Calculated properties

WC predicts that HgNi4Ge in No. 187 has a volume of 12.6 A^3/atom.
PET-OMAD-S (machine-learned potential) gives scheelite WSrO4 in No. 88 (pressurized to 6 GPa) a volume of 13.4 A^3/atom.
GGA-PBE gives ordered W0.25Mo0.75N in No. 187 a volume of 10.2 A^3/atom.
GGA-PBE gives Pb2NbWO6 in P4/mmm (at 8 GPa) a volume of 12.9 A^3/atom.